Computed values

## rutile TiO2 (110) surface after fluorination (5.2 × 10¹⁴ terminal and 5.2 × 10¹⁴ bridging F atoms/cm²)
r2SCAN on r2SCAN+rVV10 geometries results
remark: one of several forms of this termination; the surface is metastable, as it has a lower form
surface-normal component of the clamped-ion dielectric tensor at the center of a thin slab: 6.0

## amorphous Ga-Zn oxide (Ga:Zn = 1:1)
r2SCAN results
remark: a learned potential made the glass
ε_∞: 3.67
density: 5.17 g/cm³

## Cl/Si0.5Ge0.5(100)-(2×1) with two Cl per dimer, one on each atom
r2SCAN on r2SCAN+rVV10 geometries results
remark: one random arrangement of the alloy
surface-normal component of the clamped-ion dielectric tensor at the center of a thin slab: 12.5

## α-cristobalite SiO2(101) with a surface Si–CH3 density of 4.9 nm⁻²
r2SCAN on r2SCAN+rVV10 geometries results
surface-normal component of the clamped-ion dielectric tensor at the center of a thin slab: 2.2

## clean (100) surface of MgO
r2SCAN on r2SCAN+rVV10 geometries results
surface-normal component of the clamped-ion dielectric tensor at the center of a thin slab: 3.2

## Ga-Zn-O in the amorphous phase, cation composition Ga:Zn = 1:2
DD-PBE0 results
remark: a learned potential made the glass
ε_∞: 3.31

## amorphous InGaZnO with metal composition In:Ga:Zn = 3:1:2 in atomic ratio
DD-PBE0 results
remark: a learned potential made the glass
ε_∞: 3.85

## amorphous In-Ga-Sn oxide (In:Ga:Sn = 4:1:1)
DD-PBE0 results
remark: a learned potential made the glass; not checked against measurements
ε_∞: 3.93

## Ga-Zn-O in the amorphous phase, cation composition Ga:Zn = 2:1
DD-PBE0 results
remark: a learned potential made the glass
ε_∞: 3.19

## (-111)-oriented monoclinic HfO2 after surface hydroxylation (2.3 × 10¹⁴ terminal and 2.3 × 10¹⁴ bridging OH groups/cm²)
r2SCAN on r2SCAN+rVV10 geometries results
surface-normal component of the clamped-ion dielectric tensor at the center of a thin slab: 4.4

## (111) facet of Y2O3 in the bixbyite structure, hydroxylated to 3.1 bridging OH per nm²
r2SCAN on r2SCAN+rVV10 geometries results
surface-normal component of the clamped-ion dielectric tensor at the center of a thin slab: 3.9

## bare InAs(110)
r2SCAN on r2SCAN+rVV10 geometries results
surface-normal component of the clamped-ion dielectric tensor at the center of a thin slab: 12.8

## pristine (001) facet of m-WO3
r2SCAN on r2SCAN+rVV10 geometries results
surface-normal component of the clamped-ion dielectric tensor at the center of a thin slab: 4.3

## OH-terminated β-Ga2O3(010) with 5.8 terminal and 5.8 bridging hydroxyls per nm²
r2SCAN on r2SCAN+rVV10 geometries results
surface-normal component of the clamped-ion dielectric tensor at the center of a thin slab: 3.7

## hydroxylated α-Al2O3(1-102) (4.1 terminal OH/nm², 4.1 bridging OH/nm²)
r2SCAN on r2SCAN+rVV10 geometries results
surface-normal component of the clamped-ion dielectric tensor at the center of a thin slab: 3.1